Computed values

formula  space group  system  method  remark  formation energy [eV]
Pt₅AuZn₂  No. 55  neutral Au-on-Pt antisite defect (Au_Pt) (site 1 of 3), 32-atom host supercell, chemical potentials taken from the elemental phases  GGA-PBEsol  -  0.18
VSiC₂  No. 156  neutral C vacancy defect (Va_C) (site 4 of 6), 48-atom host supercell, chemical potentials taken from the elemental phases  r2SCAN-L  doubtful: it includes the strain energy of another functional's geometry  2.38
Y₃Si  No. 62  neutral Y vacancy defect (Vac_Y) (14-fold site), 32-atom supercell, Y-rich conditions  HSE  doubtful: it includes the strain energy of another functional's geometry  2.87
HfSn3S6Se2  C2/m  neutral S-on-Se antisite, 24-atom cell, from the pure elements  GGA-PBEsol  -  -0.25
Ba₃Cu₂Fe₂O₅Se₂  No. 139  neutral Se vacancy defect (Vac_Se), 28-atom host supercell, chemical potentials taken from the elemental phases  HSE  not the ground state; doubtful: it includes the strain energy of another functional's geometry  3.03
LiCa₂AgCl₆  No. 146  neutral Ag self-interstitial (Agᵢ), 30-atom host supercell, chemical potentials taken from the elemental phases  GGA-PBEsol  -  2.69
CaF₂  No. 189  neutral Ca vacancy defect (Vac_Ca) (site 1 of 2), 27-atom supercell, F-rich conditions  WC  doubtful: it includes the strain energy of another functional's geometry  2.13
CuIn5S4Se4  P-42m  neutral Se vacancy, 28-atom cell, from the pure elements  r²SCAN  -  1.98
TaReSi  No. 157  neutral Si vacancy defect (Vac_Si) (9-fold site), 27-atom host supercell, chemical potentials taken from the elemental phases  HSE  doubtful: it includes the strain energy of another functional's geometry  1.33
Pb3SnS3Se  R3m  neutral S-on-Se antisite, 32-atom cell, from the pure elements  vdW-DF-cx  doubtful: it includes the strain energy of another functional's geometry  -0.10
Zr₂TiNb₃N₆  No. 156  neutral N vacancy defect (Vac_N) (site 5 of 6), 48-atom host supercell, chemical potentials taken from the elemental phases  r²SCAN  -  2.95
Zr6NbC7  R-3m  neutral C vacancy (site 4 of 4), 42-atom cell, from the pure elements  GGA-PBEsol  -  0.91